| crystal | space group | method | refractive index at 589 nm |
|---|---|---|---|
| Rb₂Li₂SrF₇ | C2/m | r2SCAN shifted to the HSE06 gap | 0.98 |